* ScTiN2 (R-3m): r2SCAN meta-GGA atomic volume 10 A^3/atom
* cubic NbSe2 (No. 227): r2SCAN meta-GGA solar absorption efficiency of a flat surface 59 %, luminous transmittance in daylight (200 nm film) 1 %, reflectivity R(λ = 633 nm) 32 %, plasmonic quality factor −ε_1/ε_2 at 633 nm 0.00, reflectance contrast between polarisations at 633 nm 0 points
* hexagonal Ag2As2Th (No. 194): HSE06 hybrid DFT ρ_calc 8.66 g cm⁻³, signed distance to the hull of all other phases (positive above) 114 meV atom⁻¹
* cubic BeLi6O4 (No. 215): r2SCAN meta-GGA atomic volume 8 A^3/atom
* orthorhombic Mg3O4Zn (No. 65): r2SCAN meta-GGA heat of formation -2.6 eV atom⁻¹
* tetragonal ReTaTi2 (No. 139): r2SCAN meta-GGA heat of formation -0.1 eV atom⁻¹
* cubic Ca3H3N (No. 221): HSE06 hybrid DFT calculated minimum vertical gap between the valence and conduction bands 3.90 eV
* orthorhombic BaNiO4Sr2 (No. 71): r²SCAN+U+rVV10 magnetic moment 0.0 μB per atom
* cubic Cl6CuRb2Sb (No. 225): HSE06 hybrid DFT calculated bandgap energy 1.6 eV
* hexagonal LiRh3Tc2 (No. 187): r2SCAN meta-GGA calculated bandgap energy 0.0 eV
* hexagonal AlAs3K2Zn2 (No. 186): r2SCAN meta-GGA ω_max(Γ) without LO-TO splitting 356 1/cm
* Ti3Nb2Tc (Cmmm): r2SCAN meta-GGA magnetic moment 0.0 μB per atom
* rhombohedral HgO6SrTi2 (No. 146): HSE06 hybrid DFT calculated bandgap energy 3.0 eV
* rhombohedral GaLa2Rh3 (No. 166): r2SCAN meta-GGA atomic volume 19 A^3/atom
* trigonal SeTe (No. 154): r²SCAN+D4 (remark: without LO-TO splitting) ω_max(Γ) 186 1/cm
* tetragonal Ca3KN4Nb (No. 88): r²SCANh calculated bandgap energy 2.7 eV
* monoclinic P2Si3 (No. 12): HSE06 hybrid DFT calculated bandgap energy 1.6 eV
* trigonal F6Na3Tl (No. 163): r2SCAN meta-GGA ε(0) 6
* chalcopyrite AgAlSe2: r2SCAN meta-GGA electron Fröhlich coupling constant α 0.40, Fröhlich polaron binding energy for electrons 12.8 meV, hole Fröhlich coupling constant α 0.88, large hole polaron binding energy 28.0 meV, mean longitudinal optical phonon energy ħω_LO 32 meV, clamped-ion dielectric constant ε_∞ for polaron modeling 6.11
* orthorhombic Cs2PbSe2 (No. 72): r2SCAN meta-GGA ρ_calc 4.78 g cm⁻³, signed distance to the hull of all other phases (positive above) -17 meV atom⁻¹, cohesive energy 2.92 eV atom⁻¹
* monoclinic Bi2NbO8Sb (No. 5): HSE06 hybrid DFT calculated bandgap energy 3.4 eV
* wurtzite MgTe: r²SCAN+rVV10 ρ_calc 3.77 g cm⁻³, cohesive energy 3.19 eV atom⁻¹; vs observed: density 3.86 g/cm³ (wurtzite, calculated density); MgTe (phase not stated): cohesive energy 571 kJ/mol (heats of formation)
* KTaO3 (Fd-3m): r2SCAN meta-GGA calculated bandgap energy 3.9 eV; vs observed: band gap 4.6 eV (powder)
* tetragonal AlEuGdO4 (No. 107): r2SCAN meta-GGA atomic volume 12 A^3/atom